[r2SCAN] In₂Ga₂SSe₃, 2D sheet, +2.4% biaxial strain in its plane (remark: doubtful): electron affinity = 4.6 eV
[HSE06] HfSnS₂Se₂, 2D sheet, +1% uniaxial strain in its plane, at right angles to a shortest lattice vector (remark: doubtful): electron affinity = 6.1 eV